TaNi2B4 [Immm], at 4.5 GPa by DFT (PBEsol) -> volume per atom 8 Å³ per atom